Simulation summary

compound  system  method  average AIM (Bader) charge of Sr [e]  average AIM (Bader) charge of Hf [e]  average AIM (Bader) charge of Mo [e]  average AIM (Bader) charge of O [e]
HfO2 in the orthorhombic Pbcn structure with 6.25% Sr and 6.25% Mo substitution on the cation sublattice  stress-free, one quasi-random Hf28Sr2Mo2O64 cell  r²SCAN+rVV10  1.61  2.73  2.88  -1.33